1. hexagonal SnTe2 (tin ditelluride) [P63mc, hexagonal]: r2SCAN+rVV10 ΔHf -0.15 eV atom⁻¹
2. rhombohedral Ti2VMo2 [R-3m, rhombohedral]: HSE06 (remark: doubtful: it includes the strain energy of another functional's geometry) ΔHf -0.04 eV atom⁻¹
3. MgCd5S5Se [P3m1]: r2SCAN ΔHf -0.92 eV atom⁻¹
4. monoclinic Hf2V [C2/m, monoclinic]: PBEsol ΔHf 0.11 eV atom⁻¹
5. trigonal Au7Ni2 [P-31m, trigonal]: SevenNet-l3i5 (machine-learned potential) ΔHf 0.13 eV atom⁻¹
6. rhombohedral SbGaF6 [R-3, rhombohedral]: MS2 (remark: doubtful: it includes the strain energy of another functional's geometry) ΔHf -2.40 eV atom⁻¹
7. tetragonal Ru2RhNiAl4 [P4mm, tetragonal]: HSE06 ΔHf -0.98 eV atom⁻¹
8. PuRu3C [Pm-3m]: PET-OMat-S (machine-learned potential) ΔHf -0.07 eV atom⁻¹
9. cubic cesium lead bromide [Pm-3m, cubic]: SevenNet-0 (machine-learned potential) ΔHf -1.42 eV atom⁻¹
10. orthorhombic Cd2Zn2SeTe3 [Fmm2, orthorhombic]: r2SCAN ΔHf -0.60 eV atom⁻¹
11. Nb6Ni7 [R-3m]: vdW-DF2 (remark: doubtful: it includes the strain energy of another functional's geometry) ΔHf -0.15 eV atom⁻¹
12. trigonal ZrP2O6Cl2 [P-3m1, trigonal]: r2SCAN (remark: doubtful: it includes the strain energy of another functional's geometry) ΔHf -2.43 eV atom⁻¹
13. tetragonal MnCoGe [I4mm, tetragonal]: PBEsol ΔHf -0.04 eV atom⁻¹
14. rhombohedral Ru3Ir2Co2 [R-3m, rhombohedral]: BEEF-vdW (remark: doubtful: it includes the strain energy of another functional's geometry) ΔHf 0.14 eV atom⁻¹
15. HgPb2Sn2Te5 [R3m]: r2SCAN ΔHf -0.31 eV atom⁻¹
16. foordite (tin niobate): mBEEF ΔHf -2.61 eV atom⁻¹
17. monoclinic Mg2CuF8 [C2/m, monoclinic]: PBEsol ΔHf -2.28 eV atom⁻¹
18. trigonal Li2Ta2SeTe3 [P3m1, trigonal]: MACE-MPA-0 (machine-learned potential) ΔHf -0.60 eV atom⁻¹
19. monoclinic InSbSTe2 [Cm, monoclinic]: vdW-DF3-opt2 (remark: doubtful: it includes the strain energy of another functional's geometry) ΔHf -0.03 eV atom⁻¹
20. monoclinic C12H14N2O2S4 [P21/c, monoclinic]: rVV10 ΔHf -0.22 eV atom⁻¹
21. Pd6NiAl [P4/mmm]: PET-OMat-S (machine-learned potential) ΔHf -0.30 eV atom⁻¹
22. monoclinic C10F8 [P21/c, monoclinic]: rVV10 ΔHf -0.83 eV atom⁻¹
23. rhombohedral Zr2Ni3Cu3 [R32, rhombohedral]: MACE-MPA-0 (machine-learned potential) ΔHf -0.28 eV atom⁻¹
24. tetragonal LaCu4Sn2 [I4/mcm, tetragonal]: vdW-DF3-opt1 ΔHf -0.29 eV atom⁻¹